Calculated properties

* rhombohedral antimony(III) telluride: rev-vdW-DF2 crystallographic density D_x 6.35 g/cm³, signed distance to the hull of all other phases (positive above) -30 meV/atom, N(E_F) 0.00 per eV per atom; vs observed: density = 6.44 g/cm³ (298 K)
* zinc metagermanate ilmenite: DFT-r2SCAN crystallographic density D_x 6.26 g/cm³, signed distance to the hull of all other phases (positive above) 16 meV/atom, E_coh 4.53 eV per atom
* phenakite (beryllium silicate): DFT-r2SCAN crystallographic density D_x 2.97 g/cm³, signed distance to the hull of all other phases (positive above) -15 meV/atom, E_coh 6.39 eV per atom; vs observed: density = 2.99 g/cm³ (phenacite, theoretical density)
* orthorhombic RhIr2 (Immm): DFT-HSE06 crystallographic density D_x 19.56 g/cm³, signed distance to the hull of all other phases (positive above) -1 meV/atom
* KAsS2 (R-3): r2SCAN+rVV10 crystallographic density D_x 2.70 g/cm³, signed distance to the hull of all other phases (positive above) 35 meV/atom, E_coh 3.28 eV per atom
* tetragonal CsKI2 (P4/mmm): DFT-r2SCAN crystallographic density D_x 3.34 g/cm³, signed distance to the hull of all other phases (positive above) 35 meV/atom, E_coh 2.72 eV per atom
* chalcopyrite zinc silicon arsenide (I-42d): r2SCAN+rVV10 crystallographic density D_x 4.76 g/cm³, signed distance to the hull of all other phases (positive above) -112 meV/atom, E_coh 3.42 eV per atom; vs observed: density = 4.69 g/cm³ (298 K, pycnometry)
* trigonal Cu3Zn2Ga (P3m1): DFT-r2SCAN crystallographic density D_x 8.44 g/cm³, signed distance to the hull of all other phases (positive above) 26 meV/atom, E_coh 3.01 eV per atom
* rhombohedral Sc7O2N5 (R-3m): DFT-r2SCAN crystallographic density D_x 4.38 g/cm³, signed distance to the hull of all other phases (positive above) 10 meV/atom, E_coh 6.67 eV per atom, N(E_F) 0.17 per eV per atom
* orthorhombic CaNb2O4 (Pbcm): r2SCAN+rVV10 crystallographic density D_x 5.52 g/cm³, signed distance to the hull of all other phases (positive above) 17 meV/atom, E_coh 6.84 eV per atom
* tetragonal Cu4AgBe3 (P4/mmm): DFT-r2SCAN crystallographic density D_x 7.50 g/cm³, signed distance to the hull of all other phases (positive above) 42 meV/atom, E_coh 3.77 eV per atom, N(E_F) 0.25 per eV per atom
* CuAu-ordered InGaP2 (P-4m2): DFT-r2SCAN crystallographic density D_x 4.47 g/cm³, signed distance to the hull of all other phases (positive above) 29 meV/atom, E_coh 3.43 eV per atom
* rhombohedral Na4GaVO4 (R-3m): r2SCAN+U crystallographic density D_x 3.34 g/cm³, N(E_F) 0.10 per eV per atom
* Be3V2O8 (C2): DFT-r2SCAN crystallographic density D_x 3.38 g/cm³, signed distance to the hull of all other phases (positive above) 94 meV/atom, E_coh 5.96 eV per atom
* hexagonal CrRh3 (P63/mmc): DFT-r2SCAN crystallographic density D_x 11.09 g/cm³, signed distance to the hull of all other phases (positive above) 25 meV/atom, E_coh 5.08 eV per atom, N(E_F) 1.02 per eV per atom
* rhombohedral Li22Cu7Ge7Te4 (R3m): r2SCAN+rVV10 crystallographic density D_x 4.32 g/cm³, signed distance to the hull of all other phases (positive above) 43 meV/atom, E_coh 3.11 eV per atom, N(E_F) 0.19 per eV per atom